Formula	Case	Functional	Remark	Result
non-crystalline Ga-Zn oxide of metal composition Ga:Zn = 5:1	Ga atom (bonded to 4 O; 2.31 Å from the defect) at interstitial H (charge +1; as a hydroxyl; nearest metals Ga at 2.3 Å, Ga at 2.5 Å, Zn at 2.6 Å, Ga at 2.6 Å and Zn at 3.1 Å)	r2SCAN meta-GGA	such values missed their lab check; a learned potential made the glass	⁷¹Ga quadrupole coupling C_Q (eQV_zz/h) -24.3 MHz; EFG tensor asymmetry 0.56
non-crystalline In-Ga oxide of metal composition In:Ga = 1:5	Ga atom (bonded to 6 O; 3.27 Å from the defect) at an O vacancy holding two H (charge 0; as two H on metals; the missing O was bonded to 1 In and 2 Ga; nearest metals Ga at 2.0 Å, In at 2.0 Å, Ga at 2.4 Å, Ga at 3.0 Å and Ga at 3.2 Å)	LAK on r2SCAN geometries	such values missed their lab check; a learned potential made the glass	⁷¹Ga quadrupole coupling C_Q (eQV_zz/h) -17.8 MHz
amorphous 1:4:1 indium-gallium-zinc oxide	Ga atom (with a share of the trapped electrons; neighbours O at 1.88, 1.89 and 1.93 Å; nearest metal Ga at 2.60 Å; 1.42 Å from the defect) at an O vacancy (charge 0; the missing O was bonded to 3 Ga; nearest metals Ga at 1.4 Å, Ga at 1.7 Å, Ga at 2.4 Å, Ga at 3.5 Å and In at 3.6 Å)	r2SCAN meta-GGA	such values missed their lab check; a learned potential made the glass; the sign means little, as η is near 1	⁷¹Ga quadrupole coupling C_Q (eQV_zz/h) -14.3 MHz; EFG tensor asymmetry 0.90
amorphous Ga-Zn oxide (Ga:Zn = 1:1)	Ga atom (bonded to 4 O; 3.83 Å from the defect) at an O vacancy holding one H (charge +1; as H on metal; the missing O was bonded to 2 Ga and 1 Zn; nearest metals Ga at 1.8 Å, Ga at 1.9 Å, Zn at 2.6 Å, Zn at 2.9 Å and Ga at 3.3 Å)	HSE06 on r2SCAN geometries	such values missed their lab check; a learned potential made the glass	⁷¹Ga quadrupole coupling C_Q (eQV_zz/h) 9.9 MHz